Within PET-OMat-S (machine-learned potential), MgZnO2 (space group Pmn21, no. 31) (-0.8% biaxial strain in the (001) plane) is found to have an energy relative to the unstrained cell of 0.979 meV/atom and a mean in-plane stress, positive in tension of -1.578 GPa. Ni2Cu3 (space group C2/m) (+2.4% biaxial strain in the (001) plane) was studied in DFT (PBE), where its lattice constant a equals 8.148 Å, its lattice constant b equals 3.677 Å, its lattice constant c equals 5.721 Å, its density equals 8.743 g/cm³, its mean distance to the nearest neighbour equals 2.493 Å and its shortest distance from Cu to its first shell of neighbours equals 2.490 Å.